DFT results

1. Ag2Ga2SeSTe2 in C2, biaxial ε_∥ = +1%, (001) plane: PBEsol E(ε) − E(0) 1.136 meV atom⁻¹, mean in-plane normal stress in the tension-positive convention 0.708 GPa
2. ZrSiO4 in I-4m2: rMS-RPBEl calculated smallest direct gap 5.524 eV
3. Be2CdZnTe4 in P3m1: PBEsol+U cell volume per atom 26.4 Å³ per atom
4. SiGe4C in P3m1: LDA near-Fermi-level density of states (DOS, window half-width ≈ 0.2 eV) 0.075 states/eV per atom
5. Be3HgTe4 in P-43m, biaxial ε_∥ = +3%, (110) plane: PBEsol E(ε) − E(0) 14.69 meV atom⁻¹, mean in-plane normal stress in the tension-positive convention 3.071 GPa
6. GaAl4As3Sb2 in R3m: r²SCAN (remark: without LO-TO splitting) highest optical phonon frequency at Γ 375 1/cm
7. Ba4O3F2 in C2/m: r²SCAN ρ 4.999 g/cm³, average nearest-neighbour interatomic distance 2.636 Å, unit-cell edge length a 13.15 Å, cell length b 3.883 Å, c-axis length 9.949 Å, cell angle beta (conventional cell) 123.8 °
8. BeCd5Te6 in R3: MACE-MPA-0+D3(BJ) (machine-learned potential) stiffness matrix element C44 11.28 GPa, Poisson's ratio (Hill) 0.353, longitudinal acoustic velocity (polycrystalline average) 3.230 km s⁻¹, isotropic aggregate V_S 1.539 km s⁻¹, Debye temperature (elastic) 161.6 K
9. RhPb2 in I4/mcm, lattice parameters set to RhSn2 values: PBEsol average nearest-neighbour interatomic distance 2.785 Å, mean Pb-site bond distance (CN = 15) 3.215 Å
10. CsRb2MnO4 in I-4: HISS (remark: without LO-TO splitting) highest optical phonon frequency at Γ 850 1/cm
11. YNi2Al in P4/mmm: r²SCAN ρ 6.378 g/cm³, average nearest-neighbour interatomic distance 2.617 Å, unit-cell edge length a 3.051 Å, c-axis length 6.523 Å, mean Y-site bond distance (CN = 14) 3.006 Å
12. HfSnS4 in P-3m1, 1 + 1 superlattice: rVV10 cell volume per atom 23.2 Å³ per atom
13. Gd3RbTl2S6 in C2/m: PBEsol cell volume per atom 26.0 Å³ per atom
14. In5As4Sb in R3m: vdW-DF-C09 cell volume per atom 30.1 Å³ per atom
15. Mn2InGa2 in Cmmm: r²SCAN (remark: not the ground state; doubtful) cell volume per atom 16.9 Å³ per atom
16. PdAl2 in Fm-3m, applied [110]–[001] shear of +2.25%: PET-MAD-S 1.6 (machine-learned potential) E(ε) − E(0) 0.817 meV atom⁻¹, shear stress σ_s 0.677 GPa